SnGe3 (I-42d) / DFT-PBE / formation energy: 0.19 eV/atom
GaAlNAs (11-20) (P3m1), 7.0 Å thick film / DFT-PBEsol / ionization energy: 4.90 eV
Sn2S3Te (Ima2), neutral O interstitial, 24-atom cell, from the pure elements / MACE-MPA-0 (machine-learned potential) / formation energy: -1.25 eV
CdI2 (R3m), 2D form, 1-layer slab / r2SCAN+rVV10 / ionization energy: 6.61 eV
Hf3Ta3BC5 (P1), O_C (site 1 of 5), substituted fraction x = 1/15 / SevenNet-l3i5 (machine-learned potential) / substitution energy: -2.05 eV
Sr2Ca2Sb2O (Imm2) / DFT-PBEsol / lattice constant a: 4.732 Å / lattice constant b: 4.827 Å / lattice constant c: 16.84 Å
Li2LuCl5 (I4/m), (100) surface, 4.0 Å film / HSE06@PBE / calculated smallest direct gap: 3.661 eV
δ-TiH2 (110) (Fm-3m), 4.7 Å thick film / DFT-r2SCAN / work function: 3.25 eV
WSeS (C2/m), 2D form, 1-layer slab / rev-vdW-DF2 / ionization energy: 5.48 eV
In4P3As (Amm2), V_In (q = 0) (next to 1 As and 3 P), 32 atoms per supercell, pure elements as reference / MACE-MPA-0 (machine-learned potential) / formation energy: 2.57 eV
Yb4Se3S (Pm-3m) / PET-OMat-S (machine-learned potential) / volume: 21.9 Å³/atom
Mg2ZnCdW4O16 (C2) / DFT-PBEsol / hole mass (harmonic mean over directions): 2.314 m_e / energy of mixing from MgZnW2O8 and MgCdW2O8 in the P2 structure: 3.973 meV/atom
AlGaN2 (P3m1), neutral H interstitial, 36-atom cell / DFT-PBE / largest spin moment on one atom: 0.190 μB
Mg4HfTiO8 (C2/m), H_i (q = 0), 28 atoms per supercell, pure elements as reference / DFT-PBEsol (remark: doubtful) / formation energy: 1.04 eV
GaAlB4N6 (Cm), V_N (q = 0) (site 4 of 6), 36 atoms per supercell, pure elements as reference / MACE-MPA-0 (machine-learned potential) / formation energy: 4.13 eV
GeO2, (0001) film, about 10 Å thick, with S for the outermost O / DFT-PBEsol / electron affinity: 4.35 eV
CaGa2S4 (Cccm), Ga_Ca (q = 0), 28 atoms per supercell, pure elements as reference / DFT-PBEsol / formation energy: 4.94 eV
GaAl2AsSb2 (P3m1) / DFT-PBE / shear modulus (Hill average): 31.25 GPa / Young's modulus (Hill average): 78.08 GPa / elastic constant C11: 97.86 GPa / elastic constant C12: 32.04 GPa / elastic constant C13: 25.16 GPa / elastic constant C33: 106.3 GPa
Zn2PBr (P3m1), sheet, 2 layers / PBE+D3(BJ) / mean distance to the nearest neighbour: 2.366 Å / height between the outermost atoms: 10.53 Å / mean spacing of the layers: 6.845 Å
GeBi2S2Te2, As substituting for S (6-fold site) in a sheet, 1 in 8 / DFT-PBEsol (remark: doubtful: the moment doesn't fit the electron count, so bands are partly filled on this k-mesh) / calculated gap between filled and empty levels: 0.000 eV
ScCo6InN2 (P4/mmm), neutral Sc vacancy, 40-atom cell, from the pure elements / SevenNet-0 (machine-learned potential) / formation energy: 1.96 eV
In2SeS (P-3m1), sheet, 2 layers / PBEsol+D3 / electron affinity: 4.50 eV
Hf2SnSiO8 (I-4m2), V_Hf (q = 0) (8-fold site), cell size N_atoms = 24 / DFT-PBEsol / mean outward shift of the defect site's first shell of neighbours: 0.276 Å / largest shift of a host atom: 0.402 Å
L12 MnNi3 (111), 8.1 Å thick film / DFT-PBE / density of states within about 0.2 eV of the Fermi level: 1.138 states/eV per atom / spin polarisation near the Fermi level: -15.37 % / largest spin moment on one atom: 3.531 μB